Simulation summary

| formula | case | method | remark | O K-edge XANES peak height (absolute cross section, peak 1 of 2) [Mb] | O K-edge XAS peak cross-section (peak 2 of 2) [Mb] |
|---|---|---|---|---|---|
| amorphous In-Ga-Zn oxide (In:Ga:Zn = 3:1:1) | O atom (neighbours Ga at 1.83 Å (which has 4 O), Zn at 1.93 Å (4 O), In at 2.16 Å (5 O)), defect-free, quenched sample 6, 1 eV broadening, energy scale calibrated to ZnO's measured peak | r²SCAN with a full core hole | not checked against measurements; a learned potential made the glass | 0.93 | 0.94 |